Relaxed structures from a DFT study of S on Ge's site next to interstitial O in Ge (Fd-3m); at the measured lattice

They can include metastable forms, forms that only their symmetry keeps from distorting, and reference structures, such as a clean host or a free molecule. Many lattices were held, and may come from another functional. Learned potentials proposed many of the starting structures, and made any amorphous part.

A supercell with the defect (63 Ge, 1 O and 1 S atoms, charge +1, net moment 1 μB), relaxed in r2SCAN:
65
Lattice="-11.3141 0.0001 0 -0.0001 11.3155 0 0 0 -11.3156" pbc="T T T"
Ge -4.936 0.699 -10.586
Ge -2.132 3.532 -10.631
Ge -10.605 6.37 -10.586
Ge -4.922 6.385 -10.62
Ge -7.772 9.172 -10.632
Ge -2.116 9.189 -10.582
Ge -7.641 3.664 -10.46
Ge -10.319 0.987 -10.426
Ge -0.694 2.22 -9.157
Ge -3.533 4.95 -9.211
Ge -6.355 7.773 -9.209
Ge -0.692 7.789 -9.177
Ge -9.088 10.611 -9.16
Ge -3.517 10.613 -9.178
Ge -6.318 2.105 -9.139
Ge -9.2 4.989 -9.138
Ge -2.091 0.707 -7.776
Ge -4.923 3.555 -7.755
Ge -7.753 6.384 -7.753
Ge -2.119 6.355 -7.791
Ge -10.6 9.218 -7.775
Ge -4.95 9.186 -7.791
Ge -7.749 0.714 -7.723
Ge -10.59 3.56 -7.72
Ge -3.499 2.142 -6.359
Ge -0.718 4.95 -6.356
Ge -9.165 7.81 -6.358
Ge -3.552 7.754 -6.389
Ge -6.357 10.589 -6.359
Ge -0.701 10.607 -6.354
Ge -9.191 2.114 -6.329
Ge -6.358 4.948 -6.348
Ge -4.977 0.715 -4.989
Ge -10.593 6.333 -4.987
Ge -2.142 9.167 -4.988
Ge -10.613 0.694 -4.928
Ge -7.774 3.531 -4.933
Ge -2.102 3.536 -4.912
Ge -4.951 6.355 -4.939
Ge -7.769 9.206 -4.912
Ge -0.739 7.692 -3.622
Ge -3.617 10.572 -3.625
Ge -6.373 2.118 -3.521
Ge -0.719 2.077 -3.503
Ge -9.187 4.935 -3.523
Ge -3.548 4.932 -3.523
Ge -6.373 7.76 -3.523
Ge -9.231 10.588 -3.504
Ge -2.256 0.667 -2.222
Ge -10.641 9.053 -2.221
Ge -7.742 0.631 -2.114
Ge -4.953 3.517 -2.105
Ge -10.673 3.568 -2.114
Ge -2.137 6.349 -2.128
Ge -7.789 6.355 -2.107
Ge -4.958 9.173 -2.129
Ge -0.902 10.407 -0.998
Ge -3.541 2.094 -0.71
Ge -6.323 4.985 -0.716
Ge -0.716 4.977 -0.681
Ge -9.213 7.766 -0.711
Ge -3.511 7.797 -0.712
Ge -6.331 10.591 -0.681
O -10.989 0.331 -0.59
S -8.973 2.333 -0.584

A supercell with the defect (63 Ge, 1 O and 1 S atoms, charge +1, net moment 1 μB), relaxed in HSE06:
65
Lattice="-11.3141 0.0001 0 -0.0001 11.3155 0 0 0 -11.3156" pbc="T T T"
Ge -4.939 0.704 -10.591
Ge -2.128 3.537 -10.625
Ge -10.602 6.368 -10.591
Ge -4.93 6.377 -10.612
Ge -7.769 9.179 -10.625
Ge -2.13 9.177 -10.585
Ge -7.653 3.653 -10.472
Ge -10.321 0.986 -10.422
Ge -0.692 2.222 -9.152
Ge -3.531 4.952 -9.204
Ge -6.355 7.776 -9.204
Ge -0.695 7.784 -9.185
Ge -9.086 10.614 -9.153
Ge -3.523 10.612 -9.185
Ge -6.322 2.105 -9.142
Ge -9.202 4.984 -9.143
Ge -2.093 0.703 -7.783
Ge -4.925 3.551 -7.757
Ge -7.756 6.381 -7.758
Ge -2.118 6.357 -7.786
Ge -10.604 9.214 -7.782
Ge -4.949 9.19 -7.786
Ge -7.747 0.716 -7.717
Ge -10.59 3.561 -7.716
Ge -3.5 2.136 -6.363
Ge -6.355 4.952 -6.354
Ge -0.718 4.95 -6.354
Ge -9.17 7.806 -6.363
Ge -3.544 7.763 -6.385
Ge -6.358 10.59 -6.354
Ge -0.7 10.608 -6.36
Ge -9.187 2.12 -6.327
Ge -4.974 0.713 -4.986
Ge -10.594 6.334 -4.985
Ge -2.135 9.173 -4.982
Ge -10.611 0.696 -4.934
Ge -7.77 3.537 -4.934
Ge -2.104 3.532 -4.915
Ge -4.947 6.36 -4.943
Ge -7.775 9.203 -4.915
Ge -0.733 7.697 -3.618
Ge -3.612 10.574 -3.619
Ge -6.364 2.125 -3.525
Ge -0.718 2.073 -3.506
Ge -9.182 4.943 -3.525
Ge -3.542 4.939 -3.529
Ge -6.369 7.765 -3.529
Ge -9.232 10.59 -3.507
Ge -2.252 0.668 -2.215
Ge -10.636 9.056 -2.214
Ge -7.739 0.637 -2.121
Ge -4.946 3.524 -2.108
Ge -10.67 3.567 -2.121
Ge -7.783 6.36 -2.108
Ge -2.132 6.35 -2.128
Ge -4.957 9.175 -2.128
Ge -0.908 10.4 -0.989
Ge -3.537 2.102 -0.708
Ge -6.327 4.979 -0.717
Ge -0.713 4.973 -0.684
Ge -9.204 7.77 -0.708
Ge -3.523 7.784 -0.712
Ge -6.333 10.595 -0.684
S -8.986 2.319 -0.598
O -11.01 0.306 -0.549

A supercell with the defect (63 Ge, 1 O and 1 S atoms, charge +1, net moment 1 μB), relaxed in PBEsol:
65
Lattice="-11.3141 0.0001 0 -0.0001 11.3155 0 0 0 -11.3156" pbc="T T T"
Ge -4.941 0.703 -10.589
Ge -2.131 3.537 -10.628
Ge -10.603 6.366 -10.589
Ge -4.924 6.382 -10.613
Ge -7.769 9.176 -10.628
Ge -2.122 9.185 -10.572
Ge -7.636 3.669 -10.469
Ge -10.324 0.983 -10.435
Ge -0.699 2.216 -9.157
Ge -3.535 4.949 -9.206
Ge -6.358 7.773 -9.206
Ge -0.695 7.779 -9.179
Ge -9.092 10.607 -9.158
Ge -3.528 10.613 -9.179
Ge -6.323 2.103 -9.139
Ge -9.203 4.983 -9.14
Ge -2.1 0.701 -7.777
Ge -4.926 3.55 -7.753
Ge -7.757 6.38 -7.754
Ge -2.123 6.352 -7.786
Ge -10.606 9.207 -7.777
Ge -4.954 9.185 -7.785
Ge -7.757 0.714 -7.72
Ge -10.592 3.552 -7.718
Ge -3.495 2.143 -6.355
Ge -0.72 4.944 -6.357
Ge -6.354 4.953 -6.355
Ge -9.163 7.811 -6.355
Ge -3.546 7.761 -6.386
Ge -6.364 10.587 -6.357
Ge -0.703 10.605 -6.363
Ge -9.189 2.118 -6.325
Ge -4.98 0.712 -4.989
Ge -10.595 6.328 -4.988
Ge -2.137 9.171 -4.982
Ge -10.616 0.691 -4.938
Ge -7.769 3.539 -4.938
Ge -2.098 3.533 -4.901
Ge -4.948 6.36 -4.942
Ge -7.774 9.209 -4.901
Ge -0.736 7.692 -3.621
Ge -3.618 10.571 -3.623
Ge -6.367 2.128 -3.526
Ge -0.712 2.066 -3.498
Ge -9.18 4.94 -3.525
Ge -3.541 4.943 -3.526
Ge -6.365 7.766 -3.526
Ge -9.24 10.597 -3.499
Ge -2.26 0.666 -2.215
Ge -10.637 9.049 -2.214
Ge -7.755 0.655 -2.112
Ge -4.944 3.524 -2.11
Ge -10.651 3.55 -2.111
Ge -2.131 6.349 -2.122
Ge -7.782 6.361 -2.11
Ge -4.958 9.176 -2.121
Ge -0.909 10.397 -0.993
Ge -3.539 2.102 -0.707
Ge -6.316 4.99 -0.723
Ge -0.704 4.968 -0.685
Ge -9.203 7.766 -0.707
Ge -3.512 7.795 -0.707
Ge -6.338 10.603 -0.685
O -10.986 0.333 -0.616
S -8.974 2.33 -0.608

A supercell with the defect (63 Ge, 1 O and 1 S atoms, charge +1, net moment 1 μB), relaxed in RPBE:
65
Lattice="-11.3141 0.0001 0 -0.0001 11.3155 0 0 0 -11.3156" pbc="T T T"
Ge -4.944 0.705 -10.589
Ge -2.132 3.537 -10.631
Ge -10.602 6.364 -10.589
Ge -4.917 6.39 -10.616
Ge -7.769 9.175 -10.631
Ge -2.114 9.193 -10.561
Ge -7.624 3.681 -10.452
Ge -10.319 0.989 -10.446
Ge -0.701 2.211 -9.164
Ge -3.536 4.948 -9.207
Ge -6.358 7.771 -9.207
Ge -0.692 7.776 -9.175
Ge -9.098 10.605 -9.166
Ge -3.532 10.616 -9.176
Ge -6.321 2.1 -9.13
Ge -9.206 4.985 -9.132
Ge -2.097 0.703 -7.779
Ge -2.123 6.35 -7.786
Ge -7.757 6.383 -7.751
Ge -10.604 9.209 -7.778
Ge -4.957 9.184 -7.785
Ge -7.763 0.71 -7.722
Ge -10.596 3.547 -7.72
Ge -4.922 3.549 -7.749
Ge -3.487 2.145 -6.352
Ge -0.723 4.941 -6.357
Ge -6.355 4.951 -6.353
Ge -9.161 7.817 -6.353
Ge -3.547 7.759 -6.386
Ge -6.368 10.585 -6.358
Ge -0.703 10.604 -6.363
Ge -9.192 2.115 -6.325
Ge -4.981 0.717 -4.997
Ge -10.589 6.327 -4.995
Ge -2.137 9.17 -4.984
Ge -10.618 0.69 -4.936
Ge -7.771 3.537 -4.938
Ge -2.094 3.533 -4.893
Ge -4.948 6.359 -4.941
Ge -7.774 9.212 -4.894
Ge -0.738 7.684 -3.628
Ge -3.626 10.568 -3.63
Ge -6.37 2.122 -3.526
Ge -0.714 2.061 -3.492
Ge -9.186 4.936 -3.525
Ge -3.544 4.941 -3.522
Ge -6.367 7.763 -3.522
Ge -9.245 10.595 -3.494
Ge -2.269 0.662 -2.217
Ge -10.64 9.04 -2.216
Ge -7.761 0.656 -2.11
Ge -10.65 3.545 -2.109
Ge -4.949 3.52 -2.11
Ge -2.131 6.349 -2.121
Ge -7.786 6.356 -2.11
Ge -4.958 9.175 -2.12
Ge -0.91 10.397 -0.993
Ge -3.542 2.1 -0.707
Ge -6.312 4.993 -0.722
Ge -0.704 4.967 -0.686
Ge -9.204 7.764 -0.707
Ge -3.501 7.804 -0.704
Ge -6.34 10.604 -0.686
O -10.972 0.35 -0.648
S -8.956 2.349 -0.605
